LuGaCO in R-3m
functional: SevenNet-l3i5+D3(BJ) (machine-learned potential)
C44: 80.07 GPa
polycrystalline Poisson's ratio ν (Hill average): 0.270
speed of sound (longitudinal, polycrystalline): 5.502 km s⁻¹
transverse wave speed c_T in a polycrystalline solid: 3.089 km s⁻¹
Θ_D (elastic): 437.0 K